ωB97M-V/SMD//B3LYP-D4 predicts that Si–O bond cleavage by H2O in the titanium silicate cluster SiF3-OTi(OH)3 in aqueous solution (3 further explicit waters, in pure water, associative path) (remark: this method missed its lab check; includes the metal's uptake of water; the metal may hold too few waters; forms with a further bridge, which can be much lower, were left out) has an electronic energy of the pre-reaction complex with respect to the separated reactants of -63.0 kJ/mol, a relative electronic energy of TS1 (Si–O formation and H transfer, separated reactants set to zero) of -40.3 kJ/mol, an electronic energy of adduct IM1 with respect to the separated reactants of -89.8 kJ/mol, an electronic energy of the second transition state (hydrogen transfer) with respect to the isolated reactants of -25.0 kJ/mol, an electronic energy change on forming the second intermediate (an adduct) from the isolated reactants of -58.5 kJ/mol and an E_elec(PC) rel. to isolated reactants of -78.9 kJ/mol.
r2SCAN with HSE06 band edges + a polaron self-interaction correction gives an Er_{Al} center in rhombohedral lanthanum aluminate [R-3c, no. 167] (remark: such peaks were too low in GaN) a PL peak position for radiative electron capture by the +1 charge state of 3.57 eV.
RPBE//r2SCAN+rVV10 predicts that the etch step F2(g) → F (on a further Si) + F (on the site's own Si), with the surface's Si-Si (the named bond) and Si-Si parted, and Si-H formed (the first reaction of F2 near the Si-Si back bond of (*Si)2SiF2; once the site has reacted with 1 HF) on Si(111), with one H on each top Si atom (1.15 nm² cell) (remark: not checked against measurements) has a reactant adsorption energy before reaction (negative means binding) of 0.09 eV and a ΔE_rxn (separated reactants → product) of -5.29 eV.
r2SCAN gives an In atom (bonded to 6 O; 3.32 Å from the defect) at an O vacancy with one H 4.4 Å away (charge +1; as H on metal; the missing O was bonded to 1 In and 2 Ga; the metals nearest to the vacant site are Ga at 2.1 Å, Ga at 2.5 Å, In at 2.7 Å, In at 3.1 Å and Ga at 3.2 Å) in a-In-Ga-O (cation ratio In:Ga = 2:1) (remark: such values missed their lab check, which had only other elements; a learned potential made the glass) a quadrupole coupling constant C_Q of ¹¹⁵In of -227 MHz and a η_Q of 0.38.
PBEsol at r2SCAN's lattice predicts that the H_{i}–Cl_{O} pair in monoclinic zirconia [P21/c, no. 14] (charge -1, at a 3-fold site of O, C1 symmetry, local vibrational mode: the highest of 3) has a harmonic vibrational frequency (72-site supercell, single k-point) of 1487 1/cm.
RPBE on r2SCAN geometries predicts that a Ni_{Si} center in TiSi2 (titanium disilicide) [Cmcm, no. 63] (the lowest of the inequivalent sites) (remark: not checked against measurements) has a defect formation energy of dissolved Ni, chemical potentials fixed by bulk Ni and bulk Si of -0.62 eV.
binary-encounter-Bethe (BEB) theory on G0W0 levels//ωB97X-D3(BJ) predicts that gaseous ZnCl(OtBu) (name: (tert-butoxo)chlorozinc) (remark: not checked against measurements) has a position of the maximum in the electron ionisation cross-section of 80 eV.
rev-vdW-DF2 on r2SCAN+rVV10 geometries predicts that one Ar atom on free-standing graphene with a divacancy whose 4 rim atoms each carry one H (remark: r2SCAN+rVV10 missed its lab check on the few such cases measured; partly strain, at r2SCAN+rVV10's lattice constant) has a permeation transition-state energy relative to the gas phase of 5.83 eV and an energy barrier E_b for crossing the membrane from the physisorption well of 5.95 eV.
LDA on r2SCAN+rVV10 geometries predicts that a short-circuited CoSi2(001)/Hf0.5Zr0.5O2(001)/CoSi2(001) capacitor with a ferroelectric Pca2_1 film and Co-terminated electrodes (8 cation planes thick, ordered alloy, fluorite-type CoSi2 strained to fit the film, abrupt single-domain model, polarization counted from cubic fluorite) (remark: the same calculation in HSE06 missed its lab check; the electrode is strained by up to 5.1%) has an n-type SBH (polarization away from the interface) of 1.20 eV, an electron barrier height for polarization directed toward the interface of 2.65 eV and a depth of the valence-band maximum below the electrode Fermi level (P toward the interface) of 1.36 eV.
PBEsol on r2SCAN geometries predicts that Fe interstitial in a-Al2O3 (charge 0, mean over cells' lowest sites) (remark: not checked against measurements; a learned potential made the glass) has a solution energy with bulk iron as the reference state of 3.56 eV and a solution energy referenced to the isolated Fe atom of -2.09 eV.
DD-r2SCAN predicts that Zn on Al's site next to Zr on Al's site in alpha-Al2O3 [R-3c] (in its lowest form at each charge) (remark: its two charges lie on unlike sites or axes; not checked against measurements) has an ε(0/1+) − E_v of 1.56 eV, a shift per unit pressure of the (+1/0) defect level measured from the valence band edge, E_T − E_V of -2 meV/GPa and a pressure coefficient of the depth of the (+1/0) charge transition level below the conduction band edge of 53 meV/GPa.
PBEsol on HSE06 geometries predicts that an Au_{Si} center in 3C-silicon carbide (3C polytype, charge -1, spin 1, about C3v symmetry, nucleus: C with 3 Si at 1.81 to 1.82 Å and 1 Au at 2.11 Å, 2.11 Å from the atom with the most spin) (remark: the ground state is unsure) has a ¹³C Fermi contact term a of -1.65 MHz, an anisotropic ¹³C HFC A_aniso (A∥ = A_iso + 2A_aniso) of -0.64 MHz and a net spin within the atom's Voronoi cell of 0.054 electrons.
harmonic transition-state theory on RPBE//rev-vdW-DF2 predicts that splitting of Ir(CH2CHCH)* into Ir* and CH2CHCH* on Si-terminated IrSi(011), indexed with b < a < c, precovered by 15.3 Si per square nanometre (1.57 nm² cell) (remark: the surface itself rearranges; an adsorbed state may be short-lived; the layer is metastable; the barrier may be too low, as DFT didn't follow the whole path; may be too fast, as any rise to the separated fragments isn't counted) has a lg(k_rev/s⁻¹) at 300 °C, site-normalised, unit coverages of 4.5.
r2SCAN+rVV10 predicts that the band of the bend of CH bonded to two C and Co (mixed with the C-C stretch of CH bonded to two C and Co; the 4th highest in wavenumber of 6 such; 2 modes per cell) at the reacting site after the step CoCp(CO)2 → Co(C5H5)(CO)* + CO* on Mo(110) with no preadsorbed species (1.1 nm² cell) (remark: the product may have lower forms) has a proportion of the band due to the named motion of 60 %.
r2SCAN on HSE06 geometries predicts that the H_{i}–C_{N} pair in BN (boron nitride) [F-43m, no. 216] (charge -1, spin 1/2, about Cs symmetry, nucleus: H with 1 N at 1.04 Å and 1 B at 1.39 Å, part of the defect, 1.39 Å from the atom with the most spin) (remark: this charge is never the stable one) has a ¹H isotropic hyperfine coupling constant of 7.00 MHz, an axial component b of the ¹H hyperfine tensor (with A∥ = a + 2b) of 26.0 MHz and a net spin within the atom's Voronoi cell of 0.071 electrons.
BEEF-vdW on rev-vdW-DF2 geometries predicts that an ordered monolayer of the phosphonic acid C6H7O3P (R-PO(OH)2 → RPO3H* + H*, R = phenyl, H* on a surface anion) on adsorbate-free rutile-type SnO2(110) (3.11 molecules per nm², 2 per cell) (remark: this kind of calculation missed its lab check; sensitive to the slab's thickness; such changes were mostly too negative; a proton has passed between the heads, so the equation gives their average form) has a vacuum level shift ΔE_vac on coating, excluding band bending of -1.72 eV.
HISS predicts that a Rh_{In} center in bixbyite indium oxide (on the In site with 6 O neighbours at a mean 2.18 Å, net spin 2 μB at charge +2 and 1 μB at charge +1) (remark: such values missed their lab check) has an emission FWHM at 0 K for electron capture in charge state +2 of 0.51 eV.
r2SCAN with semicore states gives an In atom (bonded to 6 O at 2.11 to 2.48 Å) in a-In-Zn-O (cation ratio In:Zn = 2:1) (defect-free, quenched sample 8) (remark: such values missed their lab check, which had only other elements; a learned potential made the glass) a quadrupole coupling constant C_Q of ¹¹⁵In of 173 MHz.
PBEsol ΔSCF on r2SCAN+rVV10 geometries predicts that a Cl atom (in Cl3Si; bonded to Si, and to Cu of the surface; one of 2 alike) of reacted SiCl4 (split into Cl3Si (on Cu) and Cl (on Cu)) on bare (100)-oriented copper surface (coverage 0.99 per nm²) (remark: its lab check passed, but had no case like this; other products may be lower) has a Cl 2p3/2 core-level binding energy relative to E_F (calibrated against one experimental peak) of 199.19 eV.
a mean-field microkinetic model on optB88-vdW//rev-vdW-DF2 (worse than guessing on published processes) predicts that thermal ALD of CuAl2 on Al/Cu-terminated θ-CuAl2(101) from [Cu(iPr-amd)]2, then AlH3(N(CH3)3) (doses: 10 Pa for 2 s then 100 Pa for 10 s, with 5 s purges, iPr-amd: N,N'-diisopropylacetamidinate) (remark: this model missed its lab check; growth from the precursor alone may be false; the precursor already loosens a ligand as it lands; the model has no sink for the precursor's carbon, so any that stays limits growth; saturation is unsure, as dense layers rebuild the surface; growth, off the film's composition, with solid AlN favoured; the co-reactant alone keeps depositing its own metal) has a net Al GPC at 300 °C of 0.00 atoms/nm² and a net Cu GPC at 300 °C of 1.2 atoms/nm².
DD-PBE0 on HSE06 geometries predicts that the Y_{Hf}–Si_{Hf} pair in monoclinic hafnium oxide (charge 0, spin 1/2, about C1 symmetry, nucleus: O with 1 Si at 1.74 Å, 1 Hf at 2.24 Å and 1 Y at 2.77 Å, 2.13 Å from the atom with the most spin) (remark: a lower, rearranged state exists) has a ¹⁷O isotropic hyperfine coupling constant of -65.2 MHz, an A_dip(¹⁷O) (A∥ = A_iso + 2A_dip) of -75.1 MHz, a nuclear quadrupole coupling constant of ¹⁷O of 8.13 MHz and a net spin within the atom's Voronoi cell of 0.461 electrons.
LAK on r2SCAN geometries gives a Ga atom (bonded to 4 O and 1 H; to 6 O without the defect; 1.90 Å from the defect) at an O vacancy with one H 2.4 Å away (charge -1; as H on metal; the missing O was bonded to 4 Ga; the metals nearest to the vacant site are Ga at 1.2 Å, Ga at 1.5 Å, Ga at 3.2 Å, Ga at 3.4 Å and Ga at 3.4 Å) in Ga2O3 in the amorphous phase (remark: such values missed their lab check; a learned potential made the glass; metals trap two of the electrons; the sign means little, as η is near 1) a nuclear quadrupole coupling constant C_Q of ⁷¹Ga of -19.0 MHz.
HSE06 on r2SCAN+rVV10 geometries predicts that wurtzite AlN co-doped with Ga (8.33% of cation sites) and La (8.33% of cation sites) (stress-free, one quasi-random Al40Ga4La4N48 cell, uniform polarization reversal through the layered hexagonal structure) has a calculated band gap E_g (at the transition state) of 3.48 eV.
harmonic transition-state theory on optB88-vdW//rev-vdW-DF2 predicts that the ligand-dissociation step Ir(acac)(CO)2* → Ir(acac)(CO)* + CO* over Ir(100) (acac: acetylacetonate) (remark: the same calculation in rev-vdW-DF2 missed its lab check on barriers; the barrier may be too low, as DFT didn't follow the whole path; it probably has a faster way to split) has a lg(k_fwd/s⁻¹) at 200 °C of 13.0, a lg(k_fwd/s⁻¹) at 300 °C of 13.1, a lg(k_fwd/s⁻¹) at 400 °C of 13.1, a lg(k_rev/s⁻¹) at 300 °C, site-normalised, unit coverages of 6.9 and a log10 of the probability of reaction per surface impingement from the gas at 300 °C of 0.0.
RPBE on r2SCAN+rVV10 geometries predicts that a shorted capacitor of polar (Pca21) Hf0.5Zr0.5O2 (001) between Ti-ended TiN(111) electrodes (8 cation planes thick, ordered alloy, rock-salt TiN strained to fit the film, abrupt single-domain model, polarization counted from cubic fluorite, with 1/2 F added for each outermost cation at its top interface, polarized toward the top interface) (remark: not checked against measurements; sensitive to spin; the reference film became distorted at an interface) has a change in the top electron barrier on going from the stoichiometric to the off-stoichiometric interface of 0.38 eV.
optB88-vdW//rev-vdW-DF2 predicts that the reaction SiH2I2* → SiH2I* + I* on Si-terminated NbSi2(10-12) precovered with 3.9 N(CH3)2 per nm² (1.53 nm² cell) (remark: the same calculation in rev-vdW-DF2 missed its lab check on clean surfaces' barriers; the layer rearranges into a higher form than its reference, and a lower one may exist; any barrier to entering the layer is left out; only an estimate, as no saddle converged) has a transition-state level on the energy profile, with the gas-phase reactant as zero of 0.33 eV.
HSE06 gives substitutional N on an O site near the amorphous HfO2/amorphous InGaZn4O7 interface (0.2 Å into the amorphous InGaZn4O7 from interface 2, at a site bonded to 2 Hf + 1 Zn) (remark: one site in one model; a metastable level; the glass itself may hold the carrier; this method missed its lab check; includes rebonding) a vertical charge transition level above the VBM of amorphous InGaZn4O7 (charge +1 → +2) of 0.51 eV, an E(q = +2, geometry of q = +1) − E(q = +2, relaxed geometry) of 1.60 eV and a mass-weighted distortion ΔQ (+2/+1) of 13.3 amu^½ Å.
r2SCAN on r2SCAN+rVV10 geometries gives a Cl atom (bonded to 3 Pd of the surface) of reacted HCl (split into Cl (on Pd) and H (on Pd)) on bare (111)-oriented palladium surface (coverage 0.95 per nm²) (remark: other products may be lower) a net Bader charge of the chlorine atom in the ground state of -0.39 e, a final-state Bader charge of Cl, including the core-hole charge of 0.01 e and a Bader electrons gained by the adsorbate upon core-hole creation (overestimates the charge transfer) of 0.61.
HSE06 predicts that the H-decorated V_O near the interface of HfO2/SiO2/Si(001), model 2 (0.8 Å into the amorphous SiO2 from interface 1, the upper (001) face of Si against SiO2) (remark: one site in one model; a metastable level; the passivant doesn't stay bonded at the defect; includes a wider rearrangement of the stack; this method missed its lab check) has a thermodynamic charge-state transition energy (+1/0) from the top of the silicon valence band of 0.84 eV.
r2SCAN+rVV10 gives (CH3)3SiCl* on an otherwise adsorbate-free Re(0001) facet (coverage 0.95 per nm², intact) (remark: at best metastable, as a reacted form is lower in r2SCAN+rVV10) a net QTAIM charge of the adsorbate of -0.01 e and a ΔΦ of -1.24 eV.
HSE06 predicts that an O vacancy holding one H (charge 0; as H on metal; the missing O was bonded to 2 In and 1 Ga; nearest metals Ga at 1.9 Å, In at 2.3 Å, In at 2.4 Å, In at 2.9 Å and Ga at 3.2 Å) in a-InGaZnO4 at a low density of 5.24 g/cm³ (remark: not checked against measurements; a learned potential made the glass) has an energy relative to the average of the states with one more and one fewer electron (positive means this form is never stable) of 0.98 eV.
RPBE//rev-vdW-DF2 gives the reaction SiCl4* → SiCl3* + Cl* on Si-terminated PtSi(011) (axes b < a < c) precovered with 3.8 PF3 per nm² (1.58 nm² cell) (remark: the layer has a lower arrangement that the search missed; the barrier may be too high, as the path starts above the reactants' lowest state; the surface itself rearranges; the layer rearranges into a higher form than its reference, and a lower one may exist) a transition-state level on the energy profile, with the gas-phase reactant as zero of 2.44 eV.